r2SCAN predicts that a Ru atom (bonded to 1 O at 1.93 Å and 9 Ru at 2.55 to 2.75 Å; bonded to the added O; 4.1 Å into the electrode from the electrode's other outer plane) at interstitial O (3.5 Å into the electrode from the electrode's outer plane) in a stack of metal-insulator-metal stack (amorphous SiO$_2$, Ru(0001) electrodes, O excess of 1.1 atoms/nm²) (remark: one small model of the interface) has a ruthenium net charge from Bader partitioning of the ground-state density of 0.25 e. r2SCAN predicts that an added Ru atom in Ni3Si in Pm-3m (having taken the site of one Ni, which it pushed off) has a Bader charge on Ru of -0.31 e, a magnetic moment on the Ru atom of 0.15 Bohr magnetons, an Ω$_{rel}$ of 23.0 Å^3, a shortest Ru-Si interatomic distance of 2.50 Å and a shortest Ru-Ni interatomic distance of 2.54 Å.